Task: estimate the r2SCAN with HSE06 band edges result for boron at the gallium position in CuAu-ordered Ga$_{0.5}$Al$_{0.5}$As [P$\bar{4}$m2] (an ordered alloy, in the growth that favours it most, with chemical potentials relative to the elements of -0.24 eV for B and -0.9 eV for Ga) (remark: the defect may not keep this charge in a larger cell; not checked against measurements).
Answer: formation energy with Fermi level at valence band top (charge -1) 3.55 eV

Task: estimate the r²SCAN result for phosphorus at the oxygen position in rock-salt magnesium oxide (in its lowest form at each charge) (remark: the supercell may bias an open shell's anisotropy; not checked against measurements).
Answer: slope of the formation energy with tensile biaxial strain in the (001) plane (charge +1, Fermi level at the valence band top) -278 meV/%, slope of the formation energy with tensile strain under uniaxial stress along [110] (charge +1, Fermi level at the valence band top, minimum over orientations) -166 meV/% and slope of the formation energy with tensile strain under uniaxial stress along [110] (charge +1, Fermi level at the valence band top, maximum over orientations) -98 meV/%

Task: estimate the DD-r2SCAN result for Cu on Ge's site in diamond-cubic Ge [Fd-3m] (net spin 2 μB at charge -1 and 1 μB at charge -2) (remark: the spin is unsure; depends on the cell's size; such barriers missed their lab check, and real ones can be far lower).
Answer: Marcus capture barrier (electron capture at charge -1) 0.49 eV and Marcus capture barrier (hole capture at charge -2) 0.58 eV

Task: estimate the RPBE ΔSCF on r2SCAN+rVV10 geometries result for a surface Ru atom (bonded to 6 Al and 4 Ru, and to 2 C of the adsorbate; 0.2 Å above the adsorbate-free surface's top heavy atom) beside intact adsorbed hexafluoroacetylacetone (enol) on pristine RuAl (110) facet (coverage 1.00 per nm²) (remark: its lab check passed, but had no case like this).
Answer: core-level Ru 3d5/2 binding-energy shift (relative to the substrate's own line) 0.32 eV

Q: What does RPBE//r2SCAN+rVV10 give for the etch step *Al + *OH + HCl(g) → *Al-Cl + H2O(g) (HCl turning OH into H2O) on (10$\bar{1}$0) surface of AlN with one OH bonded to each outermost aluminum atom and one H to each outermost nitrogen atom (0.93 nm² cell) (remark: not checked against measurements; the surface is metastable, as it has a lower form)?
A: The reaction energy (from the separated reactants to the separated products) is -0.09 eV, the reaction energy (from the separated reactants to the adsorbed products, before desorption) is -0.16 eV and the desorption energy of the gaseous product is 0.07 eV.

Q: What does r2SCAN + T-matrix give for B on Al's site in zinc-blende AlP [F-43m] (neutral) (remark: not checked against measurements)?
A: The resonant phonon-scattering frequency is 6.6 THz.

Task: estimate the HSE06 on r2SCAN+rVV10 geometries result for Al$_{0.75}$Sc$_{0.25}$N in the NaCl (B1) structure containing 12.5% boron on the metal sites (stress-free, one quasi-random Al30Sc12B6N48 cell) (remark: the same calculation in r2SCAN+rVV10 missed its lab check).
Answer: energy relative to the wurtzite phase 161.5 meV per formula unit

Task: estimate the PBE0-D3(BJ)//ωB97X-D3(BJ) result for the gas-phase dissociative ionization e⁻ + Ga(C5Me5)Me → Ga(C5Me5) + CH3⁺ + 2 e⁻ (remark: not checked against measurements).
Answer: thermochemical threshold energy at 0 K 10.41 eV

Q: What does r2SCAN on HSE06 geometries give for a pair made of an oxygen vacancy and aluminum at the hafnium position in monoclinic hafnium oxide [P2$_{1}$/c] (charge +2, spin 1/2, on the O site with 3 Hf at a mean 2.08 Å, about C1 symmetry, nucleus: Hf with 7 O at 2.03 to 2.26 Å, 4.32 Å from the atom with the most spin) (remark: the isotropic part lacks core polarization)?
A: The isotropic ¹⁷⁷Hf hyperfine coupling a is 6.34 MHz and the axial ¹⁷⁷Hf hyperfine coupling b (A∥ = a + 2b) is 1.69 MHz.

Q: What does PBEsol ΔSCF on r2SCAN+rVV10 geometries give for a surface O atom (bonded to 2 Al, and to C of the adsorbate; 0.5 Å above the adsorbate-free surface's top heavy atom) beside reacted CF2 (split into CF (on Al and O) and F (on Al)) on Al$_{2}$O$_{3}$(0001) (α phase, clean surface) (coverage 0.73 per nm²) (remark: its lab check passed, but had no case like this; other products may be lower)?
A: The core-level O 1s binding energy (from the vacuum level of the adsorbate-free surface, calibrated to one measured line) is 538.53 eV and the core-level O 1s binding-energy shift (relative to the substrate's own line) is 3.07 eV.

Q: What does r2SCAN+rVV10 give for the polar Pca2₁ phase of ZrO$_{2}$ with 3.12 cat.% Ca and compensating vacancies on 1.56% of O sites ((001) film at +1% biaxial strain, one quasi-random Zr31CaO63 cell, single domain, axis 1 the long one and 3 along the polarization as counted from fluorite) (remark: not checked against measurements)?
A: The piezoelectric constant e33 is -1.79 C/m², the piezoelectric constant e31 is -1.93 C/m², the piezoelectric constant e32 is -1.94 C/m², the piezoelectric constant e15 is -0.34 C/m² and the piezoelectric constant e24 is 0.62 C/m².

Task: estimate the r2SCAN-D4//ωB97X-D3(BJ) result for the insertion reaction HfF$_{4}$ + SiH$_{2}$ → Hf(SiH$_{2}$F)F$_{3}$ in the gas phase (remark: the same calculation in ωB97M-V missed its lab check on activation energies).
Answer: transition-state enthalpy at 298 K (relative to the separated reactants, singlet path, step 2 of 2) -124.6 kJ/mol

Task: estimate the PBEsol result for randomly distributed Al_Ni substitutional defects in Ni$_{5}$Al$_{3}$ [Cmmm] (6.2 per 100 lattice sites, or 10% of the Ni sites).
Answer: shortest distance from Al to the nearest Al 2.49 Å, shortest distance from Al to the nearest Ni 2.28 Å and shortest distance from Ni to the nearest Ni 2.43 Å

Task: estimate the RPBE result for a coherent epitaxial Cu film on Mo(100) (remark: the same calculation in r2SCAN+rVV10 missed its lab check on wetting).
Answer: energy per atom to add monolayer 1 from the unstrained bulk metal (negative if it wets) -0.34 eV, energy per atom to add monolayer 2 from the unstrained bulk metal -0.15 eV, energy per atom to add monolayer 3 from the unstrained bulk metal 0.15 eV, change in surface energy from the first monolayer, against the bulk metal -0.55 J/m², binding energy per atom of the first monolayer against free atoms (positive if bound) 3.38 eV and energy per atom to bury the first monolayer under the substrate's top layer 1.33 eV

Task: estimate the ωB97X-D3(BJ) result for gaseous RhI4⁺ (triplet, rearranged, cation of: rhodium tetraiodide) (remark: a ground state's spin is unsure).
Answer: shortest Rh-I distance 2.558 Å

Q: What does ωB97M-V//r2SCAN+rVV10 give for atomic F adsorbed on α-quartz SiO2(0001) with 9.7 F per nm² (coverage 0.70 per nm²) (remark: not checked against measurements; a bond of the surface opens)?
A: The adsorption energy (negative if bound) is -0.74 eV and the adsorption energy (against half a free F2 molecule) is 0.07 eV.